{"compound": "reaction 3 Ir(C2H4)2Cp(g) + 5/3 Si3H8(g) → Ir3Si5(s) + 3 CpH(g) + 6 C2H4(g) + 31/6 H2(g)", "method": "RPBE//rev-vdW-DF2", "remark": "this method missed its lab check, putting depositions too far uphill", "reaction energy without zero-point or thermal corrections [eV]": -6.17, "Gibbs free energy change at 200 °C for gaseous reactants and products each at 1 bar [eV]": -12.27, "Gibbs free energy change at 300 °C for gaseous reactants and products each at 1 bar [eV]": -13.46, "Gibbs free energy change at 400 °C for gaseous reactants and products each at 1 bar [eV]": -14.63}